Simulation summary

compound & case & method & TS distance between the Si and Ge atoms that become bonded [Å] & TS distance between the H and Si atoms that become bonded [Å] & TS bond length of the Si–H bond that is cleaved [Å] & lower-bound estimate of the transition structure's imaginary frequency [1/cm] \\
\hline
clean Si(001)-(2×1) & reaction Si3H8(g) → SiH(SiH3)2* + H* (dissociative adsorption; SiH(SiH3)2 goes to the Ge atom and H to the Si atom) at the two atoms of one dimer (bare Si and bare Ge), surface cell area 2.36 nm² & r2SCAN+rVV10 & 2.92 & 1.63 & 1.71 & 98 \\